compound & system & functional & Si-As Wiberg bond order (bond to the leaving group) & intrinsic atomic orbital charge on the central Si [e] & intrinsic atomic orbital charge on the leaving As [e] \\
\hline
second intermediate in the aqueous oxidation of the Si-As bond of SiH2(OH)-AsH2 (a cluster model of arsenic-doped silicon) by peracetic acid & 3 further explicit waters, etchant at 1 mol/L, multistep oxidation; at this point: adduct after the oxidant has split & ωB97M-V/SMD//B3LYP-D4 & 0.70 & 1.05 & 0.85 \\